{"formula": "TlPuO(AsO4)", "sg": "C2/c", "xc": "DFT (r2SCAN)", "mean electron mass [m_e]": 4.40}
{"formula": "intermetallic MnRuPdGa", "sg": "F-43m", "xc": "DFT (r2SCAN)", "plasma frequency [eV]": 3.29, "rms Fermi velocity [×10⁵ m/s]": 3.16, "resistivity times mean free path [×10⁻¹⁶ Ω m²]": 15.8}